First-principles data

α-Al2O3 (0001) (hydroxylated, bridging OH: 15.3 nm⁻²), N atom (bonded to 2 C and In; accepting an H bond from O; one of 3 alike) of intact adsorbed In(NMe2)3, areal coverage of 0.73 per square nanometer by r²SCAN+rVV10 → bond length N-C 1.45 Å, bond length N-In 2.11 Å, hydrogen-bond length from H to its acceptor (accepted from O) 1.69 Å, height above the adsorbate-free surface's top heavy atom 2.5 Å
β-gallium(III) oxide (space group C2/m, No. 12), substitutional Mo impurity at the Ga site (Mo_{Ga}), charge +2, spin 1/2, on the Ga site with 6 O at a mean 2.00 Å, about Cs symmetry, nucleus: Ga with 4 O at 1.82 to 1.91 Å, 3.52 Å from the atom with the most spin, mean of 2 alike by DD-PBE0 on HSE06 geometries (remark: the isotropic part lacks core polarization) → isotropic ⁶⁹Ga hyperfine coupling a 8.79 MHz, axial ⁶⁹Ga hyperfine coupling b (A∥ = a + 2b) 0.78 MHz
reaction IrCp(CO)2* → IrCp(CO)* + CO* on Ir(211) precovered with 5.5 H per nm², surface cell area 1.82 nm² by optB88-vdW//rev-vdW-DF2 (remark: the same calculation in rev-vdW-DF2 missed its lab check on clean surfaces' barriers; an adsorbate's ring lies on the surface, and has nearly left its metal) → activation barrier from the adsorbed reactant 0.05 eV
rhombohedral LAO (space group R-3c, No. 167), substitutional Ca impurity at the La site (Ca_{La}), most stable configuration of each charge state by HSEsol (remark: rough, as the host's stress is far from linear; the supercell may bias an open shell's anisotropy; not checked against measurements) → slope of the formation energy with tensile biaxial strain in the (001) plane (charge +1, Fermi level at the valence band top) 6 meV/%, slope of the formation energy with tensile strain under uniaxial stress along [100] (charge +1, Fermi level at the valence band top, minimum over orientations) -57 meV/%, slope of the formation energy with tensile strain under uniaxial stress along [100] (charge +1, Fermi level at the valence band top, maximum over orientations) 30 meV/%
gaseous Ru(acac)2I, acac: acetylacetonate by ωB97M-V//ωB97X-D3(BJ) → ground-state spin multiplicity 2
α-quartz SiO2(10-10) with 7.6 vicinal silanols per nm², after adsorbing 0.8 HCl per nm², 1.31 nm² surface cell by r²SCAN+rVV10 → shift of the vacuum level from the unmodified surface (against the potential deep in the slab) 0.15 eV
Sn-O bond-breaking step in wet etching of a tin-oxo resist by aqueous HBr (cluster model Sn(CH3)(OH)2-OSn(OH)2CH3), extra explicit H2O: 3, etchant: 1 mol/L, preassociated, pathway: metal binds incoming ligand first by PBE0-D3(BJ)/SMD//B3LYP-D4 (remark: this method missed its lab check; the metal has fewer neighbors than in many solids, so may react far more easily than its film; the metal may hold too few waters; ωB97M-V's barriers on metals are below measured ones; forms with a further bridge, which can be much lower, were left out) → Gibbs energy barrier at 25 °C (largest rise from the reactants or any minimum reached first) 25.8 kJ/mol, log10 of the Eyring rate per bond in s⁻¹ (25 °C, 1 mol/L of preassociated etchant) 8.3
the first intermediate in the aqueous cleavage of the Si-O bond of Si(OH)2-O in the ring Si(OH)2O(SiH2O)3 (a cluster model of SiO2) by H2PO4⁻, 3 further explicit waters, etchant at 1 mol/L, associative path; at this point: adduct by B3LYP-D4/C-PCM → Si-O distance (bond to the leaving group) 1.679 Å